Computed values

We ran HSE06 ΔSCF on an As atom (bonded to 1 H at 1.51 Å, 1 Al at 2.44 Å, 1 Ga at 2.53 Å and 1 In at 2.65 Å; bonded to the added H; 1.4 Å into the In0.5Ga0.5As from the interface) at a regular As-As bond with added H (charge +1; 1.4 Å into the In0.5Ga0.5As from the interface) in a stack of Al2O3/In0.5Ga0.5As(001) stack (As-terminated substrate) (remark: atoms' shifts narrowly missed their lab check; one small model of the interface; the alloy is an ordered stand-in) and found that its As 3d CLS vs. the mean BE in the defect-free In0.5Ga0.5As interior is 0.60 eV.

When Sn substituting for B in cubic boron arsenide (charge +1, atom: As with 3 B at 2.05 Å and 1 Sn at 2.43 Å, 2.4 Å from the defect) is calculated with PBEsol ΔSCF on r2SCAN geometries (remark: such values missed their lab check), the As 3d binding energy shift with respect to the pristine bulk is 0.45 eV.

We ran r2SCAN ΔSCF on a Ga-on-As antisite defect in cubic gallium arsenide (charge -2, atom: As with 4 Ga at 2.43 to 2.49 Å, 4.0 Å from the defect) (remark: such values missed their lab check; one k-point can split like atoms by about 0.3 eV) and found that its As 3d binding energy shift with respect to the pristine bulk is -0.56 eV, its initial-state contribution to the As 3d core-level shift relative to the perfect crystal is -0.54 eV and its final-state contribution to the As 3d core-level shift relative to the perfect crystal is -0.02 eV.

When a H interstitial defect adjacent to a vacant Ga site in CuAu-I ordered InGaAs2 (In and Ga in alternate (001) planes (the real alloy is mostly random), charge -2, atom: As with 1 Ga at 2.42 Å and 2 In at 2.60 Å, 2.3 Å from the defect) is calculated with HSE06 ΔSCF on r2SCAN geometries (remark: such values missed their lab check; one k-point can split like atoms by about 0.3 eV), the As 3d binding energy shift with respect to the pristine bulk is -1.01 eV.